Computed values

Li4CuNCl2 [#71] by r²SCAN (remark: doubtful) -> electron effective mass m* 0.46 mₑ